With r2SCAN meta-GGA, we obtain for LiNbN2 (space group P-3m1) a total magnetic moment per atom of 0.00 μB per atom.
With r²SCAN+rVV10, we obtain for CsMg4Bi3 (space group Cmcm) a total magnetic moment per atom of 0.00 μB per atom.
Calculations on NiFeOF3 (space group C2/m) with r2SCAN meta-GGA yield a total magnetic moment per atom of 0.50 μB per atom.
With r2SCAN meta-GGA, we obtain for Li2OsF5 (space group I422) a total magnetic moment per atom of 0.00 μB per atom.
Calculations on LaLu2Bi3 (space group P6_3/mcm) with r2SCAN meta-GGA yield a total magnetic moment per atom of 0.00 μB per atom.
Calculations on TaRhSn (space group P-62m) with r2SCAN meta-GGA yield a total magnetic moment per atom of 0.00 μB per atom.
With r²SCAN+rVV10, we obtain for TlAuSe (space group C2/m) a total magnetic moment per atom of 0.00 μB per atom.
Calculations on Mn2O(AsO4) (space group C2/c) with r²SCAN+U (remark: the magnetic order is undecided) yield a total magnetic moment per atom of 0.12 μB per atom.